When CH$_{4}$ on Al-terminated θ-CuAl$_{2}$(001) is calculated with detailed balance with unit sticking on r2SCAN+rVV10//rev-vdW-DF2 (remark: the same calculation in rev-vdW-DF2 missed its lab check on binding energies), the base-10 logarithm of the desorption rate constant in s⁻¹ at 200 °C is 11.3, the base-10 logarithm of the desorption rate constant in s⁻¹ at 300 °C is 11.4 and the base-10 logarithm of the desorption rate constant in s⁻¹ at 400 °C is 11.4.
When the gas-phase reaction GaCl2(SH) → GaCl2 + SH is calculated with CCSD(T)//PBE0-D3(BJ) (remark: not checked against measurements), the bond-breaking enthalpy at 298 K is 339.2 kJ/mol.
When *COOH → *CO$_{2}$ + *H on the Al/Ni-terminated NiAl(110) facet is calculated with r2SCAN+rVV10//rev-vdW-DF2 (remark: not checked against measurements), the energy change of the surface reaction, each species adsorbed on its own is -0.47 eV.
We ran r2SCAN on r2SCAN+rVV10 geometries on a C atom (in C2H6HfO2; bonded to 3 H and O; 3.2 Å above the adsorbate-free surface's top heavy atom) of the adsorbed product of the step O-H* + O-Hf(OMe)3* → (O)2Hf(OMe)2* + MeOH (earlier: Hf(OMe)4 monomer binds at O-H and loses OMe as MeOH) on amorphous SiO$_{2}$ with a surface OH density of 4.1 nm⁻² (surface coverage 0.69 nm⁻²) (remark: one small patch, and a learned potential made the glass; the surface is metastable, as it has a lower form; the product may have lower forms) and found that its Bader atomic charge q(C) in the electronic ground state is 0.56 e, its final-state partial charge on C from Bader analysis, including the charge of the core hole is -0.51 e and its screening electrons gained by the adsorbate with the core hole (Bader count, which overstates charge transfer) is 0.13.